DFT results

We ran r²SCAN on SnBaLi₂S₄ (I4̄2m) and found that its closest Sn–S contact distance is 2.40 Å, its closest Li–S contact distance is 2.54 Å and its closest Ba–S contact distance is 3.19 Å. We ran r2SCAN+U on CoGeAsO₆ (C2/c) and found that its closest As–O contact distance is 1.82 Å, its closest Ge–O contact distance is 1.88 Å and its closest Co–O contact distance is 2.03 Å. We ran r²SCAN on Au₃P₁₁ (Cm) and found that its nearest-neighbour P–P distance is 2.19 Å and its closest Au–P contact distance is 2.36 Å. We ran r²SCAN on Ag2SnF7 (C2/c) and found that its closest Sn–F contact distance is 1.99 Å and its closest Ag–F contact distance is 2.18 Å. When YGeBi (Cmcm) is calculated with r2SCAN+rVV10, the nearest-neighbour Ge–Ge distance is 2.63 Å, the nearest-neighbour Bi–Bi distance is 3.04 Å and the closest Y–Ge contact distance is 3.13 Å. When Mn₃Sc₂Si (P6₃/mmc) is calculated with r²SCAN, the nearest-neighbour Mn–Mn distance is 2.56 Å, the closest Mn–Si contact distance is 2.57 Å and the closest Sc–Mn contact distance is 2.99 Å. When CuPd₆Ba₂Ge (C2/m) is calculated with r²SCAN, the closest Pd–Ge contact distance is 2.46 Å, the closest Pd–Cu contact distance is 2.56 Å and the closest Ba–Pd contact distance is 3.19 Å. When AlAuNb₄ (Cmmm) is calculated with r²SCAN, the closest Au–Al contact distance is 2.78 Å and the nearest-neighbour Nb–Nb distance is 2.78 Å.